First-principles data

* cubic chromium germanide (Cr7Ge) in Pm-3, (001) plane strained biaxially by +1%: GGA-PBEsol lowest Γ-point phonon frequency excluding acoustic modes (imaginary reported as negative) 156.2 cm⁻¹